First-principles data

r2SCAN+rVV10 gives amorphous Si0.345B0.405N0.25:H (16 at.% H, ρ = 2.310 g/cm³) (remark: a learned potential made the glass) a Young's modulus E of 151.222 GPa, a ⟨CN⟩ of 4.026, a bond length averaged over all bonds of 1.850 Å, a formation energy of -0.250 eV atom⁻¹ and a hydrostatic pressure of 2.493 GPa.
r2SCAN+rVV10 predicts that amorphous Si0.652B0.12N0.228:H (8 at.% H, ρ = 2.279 g/cm³) (remark: a learned potential made the glass) has a Young's modulus E of 118.871 GPa, a bond length averaged over all bonds of 2.073 Å, a formation energy of -0.193 eV atom⁻¹ and a hydrostatic pressure of -1.365 GPa.
r2SCAN+rVV10 gives amorphous SiC0.24N0.093 (ρ = 2.169 g/cm³) (remark: a learned potential made the glass) a Young's modulus E of 112.190 GPa, a bond length averaged over all bonds of 2.162 Å, a formation energy of 0.204 eV atom⁻¹ and a hydrostatic pressure of -4.785 GPa.
r2SCAN+rVV10 predicts that amorphous Si:H (20 at.% H, ρ = 2.196 g/cm³) (remark: a learned potential made the glass) has a Young's modulus E of 96.060 GPa, a bond length averaged over all bonds of 2.342 Å, a formation energy of 0.232 eV atom⁻¹ and a hydrostatic pressure of 1.971 GPa.
r2SCAN+rVV10 gives amorphous Si56H27C17 at 2.148 g/cm³ (remark: a learned potential made the glass) a Young's modulus E of 100.367 GPa, a bond length averaged over all bonds of 2.170 Å, a formation energy of 0.171 eV atom⁻¹ and a hydrostatic pressure of 0.027 GPa.
r2SCAN+rVV10 gives amorphous Si60B40 at 2.215 g/cm³ (remark: a learned potential made the glass) a Young's modulus E of 136.143 GPa, a ⟨CN⟩ of 4.607, a bond length averaged over all bonds of 2.108 Å, a formation energy of 0.303 eV atom⁻¹ and a hydrostatic pressure of -4.613 GPa.
r2SCAN+rVV10 predicts that amorphous C:H (12 at.% H, ρ = 3.004 g/cm³) (remark: a learned potential made the glass) has a Young's modulus E of 668.191 GPa, a ⟨CN⟩ of 3.706, a bond length averaged over all bonds of 1.513 Å, a formation energy of 0.512 eV atom⁻¹ and a hydrostatic pressure of 16.136 GPa.
r2SCAN+rVV10 gives amorphous Si0.529N0.471:H (32 at.% H, ρ = 2.284 g/cm³) (remark: a learned potential made the glass) a Young's modulus E of 115.898 GPa, a bond length averaged over all bonds of 1.789 Å, a formation energy of -0.588 eV atom⁻¹ and a hydrostatic pressure of 0.609 GPa.
r2SCAN+rVV10 gives amorphous SiC (ρ = 2.591 g/cm³) (remark: a learned potential made the glass) a Young's modulus E of 244.910 GPa, a bond length averaged over all bonds of 1.940 Å, a formation energy of 0.224 eV atom⁻¹ and a hydrostatic pressure of -13.326 GPa.
r2SCAN+rVV10 gives amorphous silicon-boron-oxygen-hydrogen (22 at.% Si, 56 at.% B, 8 at.% O and 14 at.% H, ρ = 1.694 g/cm³) (remark: a learned potential made the glass) a Young's modulus E of 78.931 GPa, a ⟨CN⟩ of 4.789, a bond length averaged over all bonds of 1.882 Å, a formation energy of -0.087 eV atom⁻¹ and a hydrostatic pressure of -2.449 GPa.
r2SCAN+rVV10 gives amorphous SiC0.061N0.159 (ρ = 2.309 g/cm³) (remark: a learned potential made the glass) a Young's modulus E of 124.344 GPa, a bond length averaged over all bonds of 2.216 Å, a formation energy of 0.057 eV atom⁻¹ and a hydrostatic pressure of -3.668 GPa.
r2SCAN+rVV10 gives amorphous Si0.545N0.455:H (12 at.% H, ρ = 2.403 g/cm³) (remark: a learned potential made the glass) a Young's modulus E of 145.724 GPa, a bond length averaged over all bonds of 1.880 Å, a formation energy of -0.652 eV atom⁻¹ and a hydrostatic pressure of -2.876 GPa.
r2SCAN+rVV10 predicts that amorphous Si0.739N0.261:H (31 at.% H, ρ = 1.898 g/cm³) (remark: a learned potential made the glass) has a Young's modulus E of 65.484 GPa, a bond length averaged over all bonds of 2.103 Å, a formation energy of -0.200 eV atom⁻¹ and a hydrostatic pressure of -1.390 GPa.
r2SCAN+rVV10 predicts that amorphous Si59N41 at 2.619 g/cm³ (remark: a learned potential made the glass) has a Young's modulus E of 181.034 GPa, a bond length averaged over all bonds of 1.948 Å, a formation energy of -0.642 eV atom⁻¹ and a hydrostatic pressure of -3.430 GPa.
r2SCAN+rVV10 gives amorphous Si0.856N0.144:H (10 at.% H, ρ = 2.228 g/cm³) (remark: a learned potential made the glass) a Young's modulus E of 108.987 GPa, a ⟨CN⟩ of 3.821, a bond length averaged over all bonds of 2.227 Å, a formation energy of -0.005 eV atom⁻¹ and a hydrostatic pressure of -1.502 GPa.
r2SCAN+rVV10 predicts that amorphous Si63N37 at 2.671 g/cm³ (remark: a learned potential made the glass) has a Young's modulus E of 179.336 GPa, a ⟨CN⟩ of 3.627, a bond length averaged over all bonds of 1.986 Å, a formation energy of -0.544 eV atom⁻¹ and a hydrostatic pressure of -1.188 GPa.
r2SCAN+rVV10 gives amorphous Si0.247C0.753:H (11 at.% H, ρ = 2.117 g/cm³) (remark: a learned potential made the glass) a Young's modulus E of 152.003 GPa, a ⟨CN⟩ of 3.336, a bond length averaged over all bonds of 1.706 Å, a formation energy of 0.427 eV atom⁻¹ and a hydrostatic pressure of -1.363 GPa.
r2SCAN+rVV10 predicts that amorphous boron-nitrogen (77 at.% B and 23 at.% N, ρ = 2.169 g/cm³) (remark: a learned potential made the glass) has a Young's modulus E of 228.124 GPa, a ⟨CN⟩ of 4.343, a bond length averaged over all bonds of 1.674 Å, a formation energy of -0.233 eV atom⁻¹ and a hydrostatic pressure of -2.314 GPa.
r2SCAN+rVV10 gives amorphous B0.375C0.487N0.137:H (20 at.% H, ρ = 2.471 g/cm³) (remark: a learned potential made the glass) a Young's modulus E of 318.630 GPa, a ⟨CN⟩ of 3.749, a bond length averaged over all bonds of 1.563 Å, a formation energy of 0.070 eV atom⁻¹ and a hydrostatic pressure of 10.418 GPa.
r2SCAN+rVV10 predicts that amorphous Si57H43 at 2.143 g/cm³ (remark: a learned potential made the glass) has a Young's modulus E of 79.028 GPa, a ⟨CN⟩ of 4.012, a bond length averaged over all bonds of 2.306 Å, a formation energy of 0.219 eV atom⁻¹ and a hydrostatic pressure of 7.433 GPa.
r2SCAN+rVV10 gives amorphous Si56H44 at 1.948 g/cm³ (remark: a learned potential made the glass) a Young's modulus E of 67.351 GPa, a ⟨CN⟩ of 3.986, a bond length averaged over all bonds of 2.327 Å, a formation energy of 0.185 eV atom⁻¹ and a hydrostatic pressure of 3.186 GPa.
r2SCAN+rVV10 gives amorphous Si0.054B0.652N0.293:H (8 at.% H, ρ = 2.475 g/cm³) (remark: a learned potential made the glass) a Young's modulus E of 282.124 GPa, a ⟨CN⟩ of 4.303, a bond length averaged over all bonds of 1.679 Å, a formation energy of -0.365 eV atom⁻¹ and a hydrostatic pressure of 2.014 GPa.
r2SCAN+rVV10 gives amorphous C37Si32N31 at 2.604 g/cm³ (remark: a learned potential made the glass) a Young's modulus E of 216.621 GPa, a ⟨CN⟩ of 3.340, a bond length averaged over all bonds of 1.704 Å, a formation energy of -0.261 eV atom⁻¹ and a hydrostatic pressure of -3.019 GPa.
r2SCAN+rVV10 predicts that amorphous C48Si27H15N10 at 2.221 g/cm³ (remark: a learned potential made the glass) has a Young's modulus E of 154.324 GPa, a ⟨CN⟩ of 3.460, a bond length averaged over all bonds of 1.749 Å, a formation energy of 0.125 eV atom⁻¹ and a hydrostatic pressure of -2.242 GPa.
r2SCAN+rVV10 gives amorphous SiB0.341C0.756N0.341 (ρ = 2.341 g/cm³) (remark: a learned potential made the glass) a Young's modulus E of 184.627 GPa, a bond length averaged over all bonds of 1.864 Å, a formation energy of -0.020 eV atom⁻¹ and a hydrostatic pressure of -8.246 GPa.
r2SCAN+rVV10 predicts that amorphous C:H (39 at.% H, ρ = 1.680 g/cm³) (remark: a learned potential made the glass) has a Young's modulus E of 89.333 GPa, a ⟨CN⟩ of 3.243, a bond length averaged over all bonds of 1.437 Å, a formation energy of 0.146 eV atom⁻¹ and a hydrostatic pressure of 3.490 GPa.
r2SCAN+rVV10 predicts that amorphous silicon-carbon-oxygen (21 at.% Si, 74 at.% C and 5 at.% O, ρ = 2.831 g/cm³) (remark: a learned potential made the glass) has a Young's modulus E of 297.538 GPa, a ⟨CN⟩ of 3.467, a bond length averaged over all bonds of 1.654 Å, a formation energy of 0.304 eV atom⁻¹ and a hydrostatic pressure of 8.404 GPa.
r2SCAN+rVV10 predicts that amorphous SiB4 (ρ = 2.431 g/cm³) (remark: a learned potential made the glass) has a Young's modulus E of 261.162 GPa, a ⟨CN⟩ of 5.483, a bond length averaged over all bonds of 1.882 Å, a formation energy of 0.271 eV atom⁻¹ and a hydrostatic pressure of -2.116 GPa.
r2SCAN+rVV10 predicts that amorphous Si43H36N21 at 2.066 g/cm³ (remark: a learned potential made the glass) has a Young's modulus E of 79.084 GPa, a bond length averaged over all bonds of 1.978 Å, a formation energy of -0.306 eV atom⁻¹ and a hydrostatic pressure of 1.287 GPa.
r2SCAN+rVV10 gives amorphous Si:H (39 at.% H, ρ = 1.882 g/cm³) (remark: a learned potential made the glass) a Young's modulus E of 60.047 GPa, a ⟨CN⟩ of 3.980, a bond length averaged over all bonds of 2.347 Å, a formation energy of 0.189 eV atom⁻¹ and a hydrostatic pressure of 0.766 GPa.
r2SCAN+rVV10 gives amorphous SiC1.275N0.225 (ρ = 2.881 g/cm³) (remark: a learned potential made the glass) a Young's modulus E of 292.888 GPa, a ⟨CN⟩ of 3.736, a bond length averaged over all bonds of 1.818 Å, a formation energy of 0.136 eV atom⁻¹ and a hydrostatic pressure of -0.458 GPa.
r2SCAN+rVV10 gives amorphous C:H (31 at.% H, ρ = 1.960 g/cm³) (remark: a learned potential made the glass) a Young's modulus E of 176.992 GPa, a ⟨CN⟩ of 3.270, a bond length averaged over all bonds of 1.450 Å, a formation energy of 0.247 eV atom⁻¹ and a hydrostatic pressure of 4.390 GPa.